compound	symmetry	case	theory	remark	electron effective mass m* [m0]	lab value
ordered Sc0.4In0.4Ga0.2N	R-3m, no. 166	-	r2SCAN+rVV10	-	0.51	-
strontium aluminum niobate	Fm-3m, no. 225	biaxially strained by -3% in the (001) plane	LMBJ	-	1.15	-
moganite (silicon dioxide)	-	under uniaxial strain of +3% in the [100] direction, other dimensions fixed	DFT (PBEsol)	-	0.51	SiO2 (amorphous): electron mass = 0.5 m_e (film, tunnelling effective mass, thermally grown thin oxide, Fowler-Nordheim tunnelling)
Cu3 S3 Ta1 Te1	R3m, no. 160	uniaxial strain ∥ [1-100]: +2%	SCAN	doubtful	1.11	-
C12H10Br2ZnN2O4	P-1, no. 2	-	vdW-DF-C09	-	2.32	-
CClP	I4mm	at 1.5 GPa	PBEsol+D3(BJ)	-	0.82	-
ordered Cs0.5Na0.5Br	P4/nmm, no. 129	-	PBEsol+D3(BJ)	-	0.33	-
Ge1 Hf1 O3	Pm-3m, no. 221	at 12 GPa	HSE06 hybrid DFT	-	0.29	-
ruthenium(VIII) oxide	C2/c, no. 15	-	DFT-LDA	-	2.70	-
Cd2 In1 O6 Ta1	R3, no. 146	-	r2SCAN meta-GGA	-	0.31	-
Ba3 O4 Zn1	R-3c, no. 167	-	HSE06 hybrid DFT	-	0.92	-
C4H10N2O2	Pnma, no. 62	-	rVV10	-	2.12	-
In6 O12 W1	R-3, no. 148	applied [1-100]–[0001] shear of +3.6%	mBJ	doubtful: the k-points may have missed a band edge, or a crossing of bands	4.60	-
ZnTiO3	I4/mcm	-	WC	-	0.30	-
Ca4SbAsBr2	I-4m2	-	LAK	doubtful	0.43	-
C24H28N2O4	C2/c, no. 15	at 1 GPa	r2SCAN+D3(BJ)	-	1.56	-
Al2PAs	Pmn21	-1.2% uniaxial strain along [010]	DFT (PBEsol)	-	0.32	-
C26H34N4	P-1	at 2 GPa	HSE06+D3	-	1.82	-
As1 Bi1 Mg2 O6	R3, no. 146	with the lattice vectors of Mg2ScBiO6	HSE06 hybrid DFT	-	0.70	-
Xe	Im-3m	-	SCAN	-	0.46	-
Ni1 Pt2 Si3 Ti3	Imm2, no. 44	-	DFT (PBEsol)	doubtful	1.48	-
Cd1 Cs1 Mg3 P3	Pmm2, no. 25	with the lattice vectors of CsMg3CdAs3	EV93	-	0.33	-
Mg2 O6 Sb1 Y1	R3, no. 146	applied [0001]–[1-100] shear of +3.6%	TASK	-	0.62	-
C40H24S2	P-1, no. 2	at 3 GPa	r2SCAN+D3(BJ)	doubtful: the cell isn't fully relaxed	0.50	-